Calculated properties

compound  space group  case  theory  result
tetragonal TlPd8  I4/mmm  on the lattice of Pd8Al  optB88-vdW  density of states within about 0.2 eV of the Fermi level 1.120 states/eV per atom
monoclinic Ge2S2SeTe  Pm  +0.5% biaxial strain in the (100) plane  rev-vdW-DF2  density of states within about 0.2 eV of the Fermi level 0.324 states/eV per atom; energy relative to the unstrained cell 0.389 meV/atom; mean in-plane stress, positive in tension 0.661 GPa
trigonal Ga2NiAu  P3m1  -  GGA-PBEsol  density of states within about 0.2 eV of the Fermi level 0.427 states/eV per atom
tetragonal Sn2Nb3  P4/mbm  -  r2SCAN meta-GGA  density of states within about 0.2 eV of the Fermi level 0.689 states/eV per atom